First-principles data

Compound, Symmetry, System, experiment, Functional, Remark, Surface energy σ [J/m^2]
delafossite CuInO₂ (11-20) surface, No. 166, film thickness 9.9 Å, -, revPBE, doubtful: it includes the strain energy of another functional's geometry, 0.82
beta-MoNi₄ (001) surface, -, film thickness 5.3 Å, -, MACE-MPA-0 (machine-learned potential), -, 2.70
MoTa₂W₂ (010) surface, No. 8, film thickness 9.0 Å, -, r²SCAN, -, 3.08
In₂PSb (11-20) surface, No. 160, film thickness 6.6 Å, -, PBEsol, -, 0.51
β-FeB, Pnma, "(001) surface, 4.0 Å film", -, PET-OMat-S (machine-learned potential), -, 2.80
RuSn₂ (101) surface, No. 140, film thickness 8.5 Å, -, PBEsol, -, 1.13
orthorhombic MgN₂Si (100) surface, No. 33, film thickness 13.2 Å, -, PBEsol, -, 2.04
ε-NTa (10-10) surface, No. 189, film thickness 16.5 Å, -, PET-MAD-S 1.6 (machine-learned potential), -, 2.86
AuGeSc (100) surface, No. 129, film thickness 11.9 Å, -, PET-OMAD-S (machine-learned potential), -, 0.90
w-InN (11-20) surface, -, film thickness 3.6 Å, -, PBE+D3(BJ), doubtful: it includes the strain energy of another functional's geometry, 1.35
HfO₄Sn (100) surface, No. 65, film thickness 13.6 Å, -, PBE, doubtful: it includes the strain energy of another functional's geometry, 0.85
AlIn₂NP₂ (11-20) surface, No. 156, film thickness 3.8 Å, -, PET-OMat-S (machine-learned potential), -, 0.51
wurtzite GaP (10-10) surface, -, film thickness 13.4 Å, "GaP (zinc-blende, F-43m): surface energy = 1.9 J/m² ((110) face)", SCAN, doubtful: it includes the strain energy of another functional's geometry, 0.79
MgO, Fm-3m, "(110) surface, 9.0 Å film", MgO (Fm-3m): mean surface energy = 1.2 J/m² (298 K), PBEsol+D3(BJ), doubtful: it includes the strain energy of another functional's geometry, 2.82
GeO₄Si (010) surface, No. 65, film thickness 9.2 Å, -, PBE, doubtful: it includes the strain energy of another functional's geometry, 1.12
Co₂Fe₃Pt (110) surface, No. 123, film thickness 3.9 Å, -, LDA, doubtful: it includes the strain energy of another functional's geometry, 3.04